Simulation summary

Q: What does SevenNet-l3i5+D3(BJ) (machine-learned potential) give for C3H5As3O8 (space group Cmc21)?
A: The formation energy is -0.5 eV per atom.

Q: What does PBEsol give for KYIn2Cl6 (space group R3, No. 146)?
A: The formation energy is -1.7 eV per atom.

Q: What does r2SCAN+rVV10 give for C3H3BrN2O3 (space group P2_1/m, No. 11)?
A: The formation energy is -0.1 eV per atom.

Task: estimate the LDA result for Ti3Nb3Ge2Si (space group P-62m, No. 189).
Answer: formation energy -0.7 eV per atom

Q: What does AM05 give for MnCo4Al2Cd (space group Pmmm, No. 47) (remark: doubtful: it includes the strain energy of another functional's geometry)?
A: The formation energy is -0.2 eV per atom.

Q: What does PBEsol give for AgSbS (space group Pnma, No. 62)?
A: The formation energy is -0.1 eV per atom.

Q: What does SCAN give for Hf5Al3 (space group I4/mcm, No. 140) (remark: doubtful: it includes the strain energy of another functional's geometry)?
A: The formation energy is -0.3 eV per atom.

Task: estimate the PBEsol result for In4AlPSb4 (space group Imm2).
Answer: formation energy -0.1 eV per atom

Task: estimate the vdW-DF-cx result for Ca2HfTi3Ir4 (space group C222, No. 21) (remark: doubtful: it includes the strain energy of another functional's geometry).
Answer: formation energy -0.7 eV per atom

Q: What does PET-OMAD-S (machine-learned potential) give for In4As3PS4 (space group Cm)?
A: The formation energy is -0.3 eV per atom.

Task: estimate the SevenNet-0 (machine-learned potential) result for MnFe5Co6 (space group Cmmm, No. 65) (remark: doubtful: it relaxed to a cell whose proportions differ from the given one's by over 8%).
Answer: formation energy -0.1 eV per atom

Task: estimate the PBEsol result for La2CuSi2 (space group C2/m).
Answer: formation energy -0.7 eV per atom

Task: estimate the r²SCAN result for MgZrN2 (space group I4_1/amd, No. 141).
Answer: formation energy -1.7 eV per atom

Q: What does PBEsol give for NbW3C4 (space group Fmm2, No. 42)?
A: The formation energy is -0.2 eV per atom.

Task: estimate the LDA result for pyrochlore-type scandium pyrosilicate.
Answer: formation energy -3.5 eV per atom

Task: estimate the LDA result for FePt5 (space group Cmmm, No. 65) (remark: doubtful: it includes the strain energy of another functional's geometry).
Answer: formation energy -0.1 eV per atom

Task: estimate the rev-vdW-DF2 result for PtSn4 (space group Ccce) (remark: doubtful: it includes the strain energy of another functional's geometry).
Answer: formation energy -0.3 eV per atom

Task: estimate the SOGGA result for Cd2Zn3Se3Te2 (space group R3m, No. 160).
Answer: formation energy -0.4 eV per atom

Q: What does PET-OMat-S (machine-learned potential) give for Mg3Y2Lu2Co2 (space group C2/m, No. 12) (C2/m-ordered, unlike-pair fraction 42%)?
A: The formation energy is -0.2 eV per atom.

Q: What does r²SCAN give for Zn7STe6 (space group I-4m2, No. 119)?
A: The formation energy is -0.6 eV per atom.

Q: What does MACE-MPA-0 (machine-learned potential) give for BeMgHgSe3 (space group Cm, No. 8)?
A: The formation energy is -0.7 eV per atom.

Q: What does SevenNet-l3i5 (machine-learned potential) give for Mg4Zn3Se5Te2 (space group R3m, No. 160)?
A: The formation energy is -0.8 eV per atom.

Task: estimate the PET-OMat-S+D3(BJ) (machine-learned potential) result for ScBi3Se4Te2 (space group Cm, No. 8).
Answer: formation energy -0.6 eV per atom

Q: What does r²SCAN give for PbHgSe2 (space group P3m1, No. 156)?
A: The formation energy is -0.4 eV per atom.